Calculated properties

Formula & Space group & Functional & Energy of mixing from CsAlBiH and KAlBiH in the P3m1 structure [meV/atom] \\
\hline
Bi$_3$Al$_3$KCs$_2$H$_3$ & R3 & r2SCANh & 4.345 \\